According to r²SCAN-D4//ωB97X-D3(BJ), the gas-phase ion-pair formation e⁻ + GaMeCl2 → GaCl2⁻ + CH3⁺ + e⁻ (remark: not checked against measurements) has a thermodynamic threshold energy at 0 K of 10.17 eV.
According to ωB97X-D3(BJ), gaseous CoCl2(PH3)⁺ (quintet, cation of: dichloro(phosphine)cobalt) (remark: a ground state's spin is unsure) has a ZPE of 0.817 eV and a highest ν_harm of 2563 cm⁻¹.